Computed values

NaInTe2 (I-42d, #122)
functional: DFT (r2SCAN)
ΔE_f: -0.75 eV atom⁻¹

Y4Sb3Se (01-15) (R-3m, #166)
functional: DFT (r2SCAN)
surface energy σ: 0.73 J/m²

FeVSbO6 (P42nm, #102)
functional: r2SCAN+U
average volume per atom: 10.6 Å^3/atom

TbO(NO3) (P-421m, #113)
functional: hybrid DFT (HSE06)
remark: 4f levels left out
computed minimum direct energy gap: 5.32 eV
computed band gap including spin-orbit coupling: 5.21 eV